Computed values

1. orthorhombic InGaAlSb3 (#44): PET-MAD-S 1.6 (machine-learned potential) average volume per atom 31.1 A^3/atom
2. TiReSe4 (P-6m2): PBE+D3(BJ) DOS within ~0.2 eV of EF 0.676 states/eV per atom, spin polarization near EF 24.27 %, max. atomic spin moment ms 0.254 μ_B
3. tetragonal HfTiZr2O8 (#111), uniaxial strain ε = +3% along [001]: GGA-PBE calculated bandgap 3.27 eV
4. tetragonal Au2Cu2SnSb (#107): PET-OMat-S (machine-learned potential) lowest ω_opt(Γ) (< 0 if imaginary) 26.72 1/cm
5. trigonal Al2PAs (#156): r²SCAN (remark: without LO-TO splitting) top zone-centre optical mode 469 1/cm
6. monoclinic NiPdGeSi (#6): PET-OMat-S (machine-learned potential) (remark: without LO-TO splitting) top zone-centre optical mode 364 1/cm
7. GaVS4 (Cmmm), at 2.5 GPa: SevenNet-l3i5 (machine-learned potential) average volume per atom 18.8 A^3/atom
8. tetragonal Ba2SrTi3O9 (#123), uniaxial strain ε = -1.5% along [100]: r²SCAN c 11.96 Å, D_calc 5.791 g/cm3, average nearest-neighbour interatomic distance 2.131 Å, shortest O–neighbor distance in the first coordination shell 1.941 Å, maximum first-shell O–neighbour separation r_max 2.021 Å, mean transverse normal strain 0.397 %